Simulation summary

Ga₂PAs (space group Cm), (100) plane strained biaxially by -3%, remaining dimensions unchanged | GFN1-xTB (tight binding) | strain-induced change in total energy 21.11 meV/atom | avg. in-plane stress (+ = tension) -5.232 GPa
NbP (space group Fm-3m) | PBE | cell volume per atom 16.3 Å^3/atom
HfSiC₂ (space group R3m) | PBEsol | calculated bandgap energy 1.20 eV
monoclinic sodium hydroxide, +2.25% isotropic strain within the (010) plane | GW (G₀W₀@PBE) | calculated bandgap energy 5.71 eV